Calculated properties

PBEsol on rescaled r2SCAN geometries predicts that the V_Al–I complex in cubic AlOs (Pm3̄m, #221) (I next to 8 Os and 6 Al, including the vacancy's formation, I taken from I2 gas, removed Al referred to the pure element) (remark: not checked against measurements) has a solution energy E_sol excluding zero-point energy of 4.07 eV and a solution energy E_sol with r²SCAN ZPE of 4.10 eV.
HSE06 gives an Au interstitial defect (Auᵢ) in zinc blende AlP (F4̄3m, #216) (remark: a lower state may be missing; a further charge may be stable; this method missed its lab check) a maximum stable charge state of 1 e and a lowest stable defect charge state of -1 e.
r2SCAN-D4//ωB97X-D3(BJ) gives the gas-phase dissociation MoCl4(thf)2 → MoCl4(thf) + THF (thf: tetrahydrofuran) (remark: not checked against measurements) a 0 K bond dissociation energy of 0.71 eV.
ωB97M-V//r2SCAN+rVV10 gives the reaction C2H5* + H* → C2H6(g) (recombinative desorption) at two top atoms that face each other across a trough (Al-C2H5 and Sb-H) on otherwise bare AlSb(110) (1.61 nm² cell) (remark: r2SCAN+rVV10 missed its lab check on barriers) an E_act of 1.26 eV and an E_b,rev referenced to the adsorbed products of 2.07 eV.
r2SCAN molecular dynamics gives one impact of a neutral 50 eV Ar atom on rearranged form of amorphous SiO2 with F (incident along the normal, on a line that passes 0.56 Å from F 1.4 Å below the top and 0.92 Å from Si 2.3 Å below the top, slab at 0 K, depths below the host's highest atom, negative above it) (remark: one trajectory, not a mean; a learned potential made the glass) a kinetic energy of the substrate at t = 29.5 fs of 26.01 eV, a kinetic energy of the substrate at t = 41.8 fs of 29.73 eV, a kinetic energy of the substrate at t = 70.1 fs of 15.92 eV, a kinetic energy of the substrate at t = 119.4 fs of 14.44 eV, a kinetic energy of the substrate at t = 189.5 fs of 11.36 eV and a kinetic energy of the substrate at t = 251.9 fs of 11.40 eV.
r2SCAN+rVV10 predicts that the reaction Si-H* + Ge(OEt)4 → Si-Ge(OEt)3* + EtOH (ligand exchange on a hydrogen-ended surface) on Si(100)-(2×1), with one H on each dimer atom (1.18 nm² cell) has a shift in the cell's dipole toward the vacuum after the step and purge of any gaseous product, referenced to the pre-step surface of 0.11 e Å.
r2SCAN + T-matrix and Boltzmann transport predicts that Cd on the Si site (Cd_Si) in 4H-SiC (4H polytype, hexagonal (h) Si site, charge +1, 3 unpaired electrons, no free-carrier scattering, averaged over directions) (remark: this method missed its lab check on dopants that give free carriers; the defect's scattering is probably a little low; leaves out scattering by the defect's spin or reorientation; rough, as it's largely extrapolated to long waves) has a phonon heat conductivity for 1 × 10²¹ defects per cubic centimeter at 300 K of 50.0 W m-1 K-1.
HSE06 predicts that O at an interstitial site near the interface between (001)-oriented bixbyite In₂O₃ and an amorphous Al₂O₃ overlayer (2.7 Å into the amorphous Al2O3 from interface 2, bonded to 1 Al + 1 In + 1 O at charge +2, bonded to 2 Al + 2 In at charge -2, Fermi level at the VBM of bixbyite In2O3, against O2 molecules) (remark: one site in one model; not checked against measurements) has an E_f (q = 0) of 0.83 eV.
harmonic transition-state theory on RPBE//rev-vdW-DF2 predicts that N(CH₃)₂ ligand loss, Al(N(CH₃)₂)2(C5H5)(ads) → Al(N(CH₃)₂)(C5H5)(ads) + N(CH₃)₂(ads), on the Al-terminated NiAl(100) surface (remark: an adsorbate's ring lies on the surface, and has nearly left its metal) has a 200 °C forward rate constant, log10(k/s⁻¹) of 5.9, a 300 °C forward rate constant, log10(k/s⁻¹) of 7.3, a 400 °C forward rate constant, log10(k/s⁻¹) of 8.2 and a log10 of the reverse rate constant in s⁻¹ at 300 °C, per site at unit coverages of 3.8.
HSE06 on r2SCAN geometries predicts that In₂O₃ (space group Ia-3) with 6.25% of the In atoms replaced by Ce (1.9×10²¹ cm⁻³) (periodic array of neutral dopants, site beside 6 O, at the undoped r2SCAN lattice, site symmetry 2, no spin-orbit coupling) (remark: this method missed its lab check; another form is close in energy, and other methods may prefer it; dopant states pin the Fermi level, so the carrier count is an estimate) has a rigid-band blue shift of the absorption edge of the undoped host at the same electron density of 0.647 eV, a rigid-band electron optical effective mass of the undoped host at equal carrier density of 0.299 mₑ and a rigid-band unscreened plasma energy of the pristine host at equal electron density of 1.19 eV.
r2SCAN+rVV10 gives the reaction O-H* + Sn(NMe2)4 → O-Sn(NMe2)3* + HNMe2 (first ligand exchange) on hydroxylated monoclinic HfO₂(1̄11) with 2.3×10¹⁴ cm⁻² terminal and 2.3×10¹⁴ cm⁻² bridging OH groups (1.31 nm² cell) (remark: this method missed its lab check on barriers; the path ends above the lowest product, and the step's own rise may be far lower) an E_a,overall incl. desorption (largest energy increase from any state to a later one) of 0.65 eV.
HSE06 band edges on the r2SCAN+rVV10 line-up predicts that a shorted capacitor of wurtzite Al0.75Y0.25N (0001) between Zr-ended ZrN(111) electrodes (8 cation planes thick, ordered alloy with zigzag chains of the rarer cation, rock-salt ZrN strained to fit the film, abrupt single-domain model) (remark: this method missed its lab check; carriers spilled into the film in r2SCAN+rVV10, so barriers and fields reflect a pinned band edge, not the interface) has an n-type SBH (polarization away from the interface) of -0.39 eV, an n-type Schottky barrier with polarisation pointing towards the interface of 1.39 eV, a hole barrier height for polarization directed away from the interface of 4.41 eV and a hole injection barrier at the electrode to which the polarization points of 2.63 eV.
ωB97M-V//ωB97X-D3(BJ) predicts that the gas-phase insertion Pt(CH3)3Cp + SiCl2 → Pt(SiCl2CH3)(CH3)2Cp (remark: this method missed its lab check on transition metals' reaction enthalpies) has an enthalpy change from reactants to products at 298 K of -294.8 kJ/mol, a Δ_rG(100 °C, 1 bar) of -220.4 kJ/mol, a Δ_rG(200 °C, 1 bar) of -200.2 kJ/mol, a Δ_rG(300 °C, 1 bar) of -180.1 kJ/mol and a Δ_rG(400 °C, 1 bar) of -160.2 kJ/mol.
r²SCAN gives cubic Al₂MgO₄ (Fd3̄m, #227) (spinel structure, in shear on (111) along [11-2], other stresses relaxed) a minimum eigenvalue of the acoustic tensor at 31.5% shear strain of 56.9 GPa.
PW6B95-D3(BJ)//ωB97X-D3(BJ) gives the gas-phase ligand-exchange reaction Nb(N(CH₃)₂)5 + SiH₂Cl₂ → Nb(N(CH₃)₂)4Cl + SiH₂ClN(CH₃)₂ (remark: not checked against measurements) an enthalpy change from reactants to products at 298 K of -75.3 kJ/mol.
DD-RSH-CAM gives Se on the P site (Se_P) in zinc blende GaP (remark: a less sure level; may be too deep; this method missed its lab check) a trap level E_t − E_v (0/1+) of 2.20 eV and a trap depth E_c − E_t (0/1+) of 0.12 eV. Experiment gives GaP (F-43m) a defect level below the conduction band of 102.6 meV, or 0.1026 eV (for Se, donor) and a defect level below the conduction band of 0.105 eV (for Se, donor).
PBEsol ΔSCF on r2SCAN+rVV10 geometries gives an N atom (bonded to 2 C and Zr, and to Mo of the surface; one of 3 alike) of intact adsorbed ZrCp(NMe2)3 on adsorbate-free Mo (110) facet (coverage 0.89 per nm²) (remark: not checked against measurements) a core-level N 1s binding-energy shift (relative to N bonded to 2 C and Zr in gaseous ZrCp(NMe2)3, a mean over 3 such atoms, after adding the adsorbate-free surface's work function) of 0.70 eV.
rev-vdW-DF2//r2SCAN+rVV10 gives the reaction Si-H* + SiH3(NiPr2) → Si-SiH3* + HNiPr2 (ligand exchange on a hydrogen-ended surface) on Si0.5Ge0.5(100)-(2×1), with one H on each dimer atom (1.22 nm² cell) (remark: not checked against measurements; a higher saddle may lie on the way; one random arrangement of the alloy; the by-product is still bonded) an E_b,rev referenced to the adsorbed products of 0.41 eV.
PBEsol ΔSCF on r2SCAN geometries gives Hf on Al's site next to Zr on Al's site in alpha-Al2O3 (R-3c) (charge -2, atom: Zr with 6 O at 2.13 to 2.26 Å, 1 Hf at 2.52 Å and 1 Al at 2.70 Å, part of the defect) (remark: such values missed their lab check, which had only other elements) a Zr 3d BE shift referenced to the zirconium-on-aluminum defect with charge +1 of -6.01 eV.
harmonic transition-state theory on r2SCAN+rVV10//rev-vdW-DF2 gives the loss of one F atom from adsorbed Al(CH₃)F to the Pt(111) surface, leaving Al(CH₃)* and F* (remark: the same calculation in rev-vdW-DF2 missed its lab check on barriers) a log10 of the reverse rate constant in s⁻¹ at 300 °C, per site at unit coverages of 11.2.
r2SCAN+rVV10//rev-vdW-DF2 predicts that Sc/Si-terminated ScSi(010) (axes c < a < b) with adsorbed cyclo[CH₂CH₂CH₂CH₂CH₂] (remark: the same calculation in rev-vdW-DF2 missed its lab check) has an energy of adsorption (negative = exothermic) of -0.61 eV and an E_f (vs. CH₄(g), H₂(g)) of 3.32 eV.
G0W0@ωB97X-D3(BJ)//ωB97X-D3(BJ) gives gaseous AlCl(NEtMe) (name: chloro(ethylmethylamido)aluminium) (remark: not checked against measurements) an ionisation energy of occupied level 13, counted from the highest, degenerate levels grouped of 14.7 eV, an ionisation energy of occupied level 14, counted from the highest, degenerate levels grouped of 15.8 eV, an ionisation energy of occupied level 15, counted from the highest, degenerate levels grouped of 16.2 eV, an ionisation energy of occupied level 16, counted from the highest, degenerate levels grouped of 19.9 eV, an ionisation energy of occupied level 17, counted from the highest, degenerate levels grouped of 21.6 eV and an ionisation energy of occupied level 18, counted from the highest, degenerate levels grouped of 24.2 eV.
r²SCAN predicts that a Ga vacancy near the interface of HfO2 on GaAs(110) (5.0 Å into the GaAs from interface 2, the lower (110) face of GaAs against HfO2, at a site bonded to 4 As) (remark: one site in one model; shallow levels aren't counted; the defect moves or rebonds away from this site) has a stable charge state q at E_F = E_V (GaAs) of 1 e and a stable charge state at the CBM of GaAs of -3 e.
RPBE//rev-vdW-DF2 predicts that Si3H8 adsorbed on Si-terminated Mo3Si(110) precovered with 5.9 I per nm² (1.35 nm² cell) (remark: the same calculation in rev-vdW-DF2 missed its lab check on clean surfaces; it may split as it lands; it binds differently on the clean surface) has a weakening of adsorption relative to the clean surface (positive if weaker) of 1.16 eV.